| Compound | Space group | Theory | Band gap at 300 K, with r2SCAN's phonons [eV] |
|---|---|---|---|
| Al$_4$B$_6$O$_{15}$ | No. 146 | HSE06's gap, shifted by Allen-Heine-Cardona theory (r²SCAN) and a learned potential's expansion (of a structure that only it relaxed) | 6.73 |